First-principles data

At the r2SCAN level, Li_{i}^{×} in sodium lanthanum titanium oxide NaLaTi2O6 (Pmn21, orthorhombic) (40-atom simulation cell) shows a greatest distance moved by any host atom of 0.604 angstrom.
According to HSE06, the (010) surface of Cd2HgO3 (Imm2) (10.8 Å film) has a theoretical minimum vertical band gap of 0.978 eV.
According to BEEF-vdW, SrCa5Zn6 (Cmmm) (remark: doubtful: it includes the strain energy of another functional's geometry) has a formation energy per atom of -0.25 eV per atom.
At the PBEsol level, the (11-20) face of Ti-Nb-Mo compound TiNbMo (P3m1, trigonal) (t_film = 4.5 Å) shows an electron work function of 4.46 eV.
According to PBEsol, the barium nickel phosphide BaNi3P2 (C2/m, monoclinic) has a theoretical VBM–CBM gap of 0.00 eV.
At the HSE06 level, Cu_{Rh}^{×} in Rh-Cu-Al compound RhCu2Al4 (Cmmm, orthorhombic) (42-atom supercell, referenced to the pure elements) (remark: doubtful: it includes the strain energy of another functional's geometry) shows a formation enthalpy of 2.51 eV.
According to r2SCAN+D3(BJ)-ATM, the (110) face of Sc-Zr-Ag compound Sc4ZrAg5 (P4/mmm, tetragonal) (t_film = 9.5 Å) has a density of states N(E) averaged over approximately EF ± 0.2 eV of 0.953 states/eV per atom.
According to rev-vdW-DF2, the (100) surface of BaPt2Al2 (P4/nmm) (6.6 Å film) has an electron work function of 3.57 eV.